formula  symmetry  functional  net magnetization [Bohr magnetons per atom]
NaCu4Zn5Sn2  P4/mbm  DFT-r2SCAN  0.0
LiZnN  F-43m  DFT-r2SCAN  0.0
Hg2CdSe2S  Cmc21  HSE06+D3  0.0
PtHf3Ti12O32  C2  DFT-HSE06  0.0